r2SCAN-D4//ωB97X-D3(BJ) run on gaseous CdCl, name: cadmium monochloride (remark: not checked against measurements) finished: vertical ionization energy = 8.84 eV, adiabatic ionization energy = 8.77 eV, vertical electron affinity = 2.01 eV, adiabatic electron affinity = 2.25 eV, anion vertical detachment energy = 2.57 eV
r2SCAN-D4//ωB97X-D3(BJ) run on gaseous FeCpCl(CO), name: carbonylchloro(cyclopentadienyl)iron (remark: not checked against measurements; a ground state's spin is unsure) finished: vertical ionization energy = 7.63 eV, adiabatic ionization energy = 7.51 eV, vertical electron affinity = 1.55 eV, adiabatic electron affinity = 1.69 eV, anion vertical detachment energy = 2.47 eV
r2SCAN-D4//ωB97X-D3(BJ) run on gaseous LaCl3(PH3), name: trichloro(phosphine)lanthanum (remark: not checked against measurements) finished: vertical ionization energy = 9.90 eV, adiabatic ionization energy = 8.95 eV, vertical electron affinity = 0.56 eV, adiabatic electron affinity = 1.11 eV, anion vertical detachment energy = 1.43 eV
B2GP-PLYP-D3(BJ)//ωB97X-D3(BJ) run on gaseous Ru(PMe3), name: (trimethylphosphine)ruthenium (remark: not checked against measurements; spin-contaminated) finished: vertical ionization energy = 5.77 eV, adiabatic ionization energy = 5.59 eV, vertical electron affinity = 0.37 eV, adiabatic electron affinity = 0.48 eV
B2GP-PLYP-D3(BJ)//ωB97X-D3(BJ) run on gaseous MoOCl2, name: dichlorooxomolybdenum (remark: not checked against measurements) finished: vertical ionization energy = 9.29 eV, adiabatic ionization energy = 9.02 eV, vertical electron affinity = 1.95 eV, adiabatic electron affinity = 2.07 eV, anion vertical detachment energy = 2.12 eV
CCSD(T)//ωB97X-D3(BJ) run on gaseous SiH2(CO), name: carbonyldihydridosilicon (remark: not checked against measurements) finished: vertical ionization energy = 8.94 eV, adiabatic ionization energy = 8.43 eV, adiabatic electron affinity = 0.51 eV, anion vertical detachment energy = 1.21 eV
CCSD(T)//ωB97X-D3(BJ) run on gaseous ZrEt, name: ethylzirconium (remark: not checked against measurements; a ground state's spin is unsure) finished: vertical ionization energy = 6.20 eV, adiabatic ionization energy (the cation is rearranged) = 5.97 eV, vertical electron affinity = 0.56 eV, adiabatic electron affinity = 0.65 eV
r2SCAN-D4//ωB97X-D3(BJ) run on gaseous GeCl2(NH3), name: amminedichlorogermanium (remark: not checked against measurements) finished: vertical ionization energy = 9.08 eV, adiabatic ionization energy = 8.51 eV, adiabatic electron affinity (the anion is in loosely held pieces) = 0.90 eV, anion vertical detachment energy (the anion is in loosely held pieces) = 1.97 eV
ωB97M-V//ωB97X-D3(BJ) run on gaseous PtO3, name: platinum trioxide (remark: not checked against measurements; the double hybrid and the other functionals disagree; spin-contaminated) finished: vertical ionization energy = 11.01 eV
ωB97M-V//ωB97X-D3(BJ) run on gaseous Ru(PhEt), name: (ethylbenzene)ruthenium (remark: not checked against measurements) finished: vertical ionization energy = 5.99 eV, adiabatic ionization energy = 5.96 eV, vertical electron affinity = 0.22 eV, adiabatic electron affinity = 0.27 eV, anion vertical detachment energy = 0.23 eV
B2GP-PLYP-D3(BJ)//ωB97X-D3(BJ) run on gaseous Te(OH)2, name: dihydroxotellurium (remark: not checked against measurements) finished: vertical ionization energy = 8.56 eV, adiabatic ionization energy = 8.31 eV, adiabatic electron affinity = 1.02 eV, anion vertical detachment energy = 2.54 eV
ωB97M-V//ωB97X-D3(BJ) run on gaseous Ta(OMe)5, name: pentamethoxotantalum (remark: not checked against measurements) finished: vertical ionization energy = 9.70 eV, adiabatic ionization energy = 8.23 eV
r2SCAN-D4//ωB97X-D3(BJ) run on gaseous HfMeCl3, name: trichloro(methyl)hafnium (remark: not checked against measurements) finished: vertical ionization energy = 10.44 eV, adiabatic ionization energy = 9.60 eV, vertical electron affinity = 0.21 eV, adiabatic electron affinity = 0.76 eV, anion vertical detachment energy = 1.92 eV
ωB97M-V//ωB97X-D3(BJ) run on gaseous PhNMe2, name: N,N-dimethylaniline finished: vertical ionization energy = 7.31 eV, adiabatic ionization energy = 7.12 eV
CCSD(T)//ωB97X-D3(BJ) run on gaseous ZrF2(OH), name: difluoro(hydroxo)zirconium (remark: not checked against measurements) finished: vertical ionization energy = 7.60 eV, adiabatic ionization energy = 7.37 eV, vertical electron affinity = 0.78 eV, adiabatic electron affinity = 0.85 eV, anion vertical detachment energy = 1.15 eV
ωB97M-V//ωB97X-D3(BJ) run on gaseous SiEt(NMe2)2, name: bis(dimethylamido)(ethyl)silicon (remark: not checked against measurements) finished: vertical ionization energy = 6.21 eV, adiabatic ionization energy = 4.98 eV, vertical electron affinity = 0.21 eV, adiabatic electron affinity = 1.07 eV, anion vertical detachment energy = 1.64 eV
PBE0-D3(BJ)//ωB97X-D3(BJ) run on gaseous B(OiPr)2, name: diisopropoxoboron (remark: not checked against measurements) finished: vertical ionization energy = 7.57 eV, adiabatic ionization energy = 5.57 eV, vertical electron affinity = 0.02 eV, adiabatic electron affinity = 0.34 eV, anion vertical detachment energy = 0.73 eV
ωB97M-V//ωB97X-D3(BJ) run on gaseous GeF(NH2)3, name: triaminofluorogermane (remark: not checked against measurements) finished: vertical ionization energy = 10.33 eV, adiabatic ionization energy = 9.19 eV
B2GP-PLYP-D3(BJ)//ωB97X-D3(BJ) run on gaseous TaCl5(NHMe2), name: pentachloro(dimethylamine)tantalum (remark: not checked against measurements) finished: vertical ionization energy = 10.30 eV, adiabatic ionization energy (the cation is in loosely held pieces) = 9.04 eV, vertical electron affinity = 1.83 eV, adiabatic electron affinity = 2.14 eV, anion vertical detachment energy = 2.38 eV
CCSD(T)//ωB97X-D3(BJ) run on gaseous RuI4, name: ruthenium tetraiodide (remark: not checked against measurements) finished: vertical ionization energy = 8.14 eV, adiabatic ionization energy = 8.25 eV
r2SCAN-D4//ωB97X-D3(BJ) run on gaseous InHEt2, name: diethylhydridoindium (remark: not checked against measurements) finished: vertical ionization energy = 8.23 eV, adiabatic ionization energy = 7.50 eV, adiabatic electron affinity = 0.49 eV, anion vertical detachment energy = 1.12 eV
ωB97M-V//ωB97X-D3(BJ) run on gaseous S(NH2)2, name: diamidosulfur (remark: not checked against measurements) finished: vertical ionization energy = 9.14 eV, adiabatic ionization energy = 8.03 eV
r2SCAN-D4//ωB97X-D3(BJ) run on gaseous SiCl2I2, name: dichlorodiiodosilane (remark: this method's mean absolute error is over its lab check's limit) finished: vertical ionization energy = 9.32 eV
r2SCAN-D4//ωB97X-D3(BJ) run on gaseous La(OMe)3, name: trimethoxolanthanum (remark: not checked against measurements) finished: vertical ionization energy = 8.13 eV, adiabatic ionization energy = 7.98 eV, vertical electron affinity = 0.40 eV, adiabatic electron affinity = 0.47 eV, anion vertical detachment energy = 0.58 eV